DFT results

Si0.7Be0.3O1.7/MoS2 monolayer | dielectric-dependent PBE0 (remark: a learned potential made the glass; this method failed its lab check) | calculated gate dielectric bandgap 9.046 eV
TaNi3 contact on AlGaN2(000-1) | r2SCAN with HSE06 band edges (remark: this method failed its lab check) | n-type Schottky barrier height 2.17 eV | p-type Schottky barrier height 2.01 eV
TiAl(101) deposited on ZrO2(111) (baddeleyite type) | r2SCAN+rVV10 (remark: this method failed a lab check: a work of adhesion's change between two substrates) | work of interfacial separation per unit area 1.69 J m-2 | work of adhesion W_ad (at most 2γ_metal) 1.69 J m-2 | equilibrium wetting angle θ_eq 100 °
InxGa1−xAs (x = 0.0625)–AlxGa1−xAs (x = 0.8125) heterointerface, coherently strained to (001)-oriented Al0.8125Ga0.1875As | HSE06 with spin–orbit coupling | conduction band offset ΔE_c (positive if lower in the first layer) 0.301 eV | valence band offset ΔE_v (positive if lower in the second layer) 0.496 eV | calculated band gap of the first layer 1.186 eV | calculated band gap of the second layer 1.983 eV
Be(0001) deposited on IrF3(0001) | r2SCAN+rVV10 | shortest interatomic distance across the interface 1.49 angstrom | interfacial dipole shift 0.01 eV
Cd0.5625Mg0.4375Se0.6875Te0.3125–AlSb heterointerface, coherently strained to (110)-oriented AlSb | HSE06 with spin–orbit coupling | valence band offset ΔE_v (positive if lower in the second layer) -1.216 eV | calculated band gap of the first layer 1.863 eV | calculated band gap of the second layer 1.543 eV
BiOCl monolayer supported on Cu(100) | r2SCAN+rVV10 | ideal work of separation (unrelaxed) 0.458 J m-2 | interfacial separation d_int 2.516 angstrom | WF of the contact 4.594 eV | vacuum level change (sheet-covered minus bare surface) -0.284 eV
Hf3Te2(001) deposited on Tl(10-10) | r2SCAN+rVV10 | interface separation energy 0.53 J m-2 | shortest interatomic distance across the interface 3.47 angstrom | interfacial contact potential 0.43 eV
Mo contact on GaAs(110) | r2SCAN with HSE06 band edges (remark: this method failed a lab check: a barrier's change between two contacts on one III–V crystal; this method failed a lab check: a barrier's change between two nitrides or other such compounds on Si or Ge) | n-type Schottky barrier height 0.43 eV | p-type Schottky barrier height 0.79 eV [experiment: Mo on GaAs: Schottky barrier for electrons = 0.95 eV (single crystal, (100) face, 300 K, as-deposited Mo contact, n-type 1.2e17 cm-3, C-V), Schottky barrier for holes = 0.575 eV (p++ heavily doped)]
RuAl(110) deposited on CrB-type NbB(010) | r2SCAN+rVV10 | work of interfacial separation per unit area 4.55 J m-2 | work of adhesion W_ad (at most 2γ_metal) 4.55 J m-2 | equilibrium wetting angle θ_eq 47 ° | equilibrium interface separation d_eq 2.24 angstrom
V contact on β-Ga2O3(100) | r2SCAN meta-GGA | specific interfacial energy -4.28 J m-2
Zr impurity at the Ti site of the TiSi(111)/Si(001) heterointerface, 1.12×10¹⁴ per cm² | HSE06 hybrid DFT (remark: an idealized interface; the same calculation in r2SCAN failed its lab check) | E_rel (Ti site, TiSi atomic layer 2, main interface site = 0) 0.00 eV | site energy when replacing titanium in the interior of TiSi, with the main interface site taken as zero 0.43 eV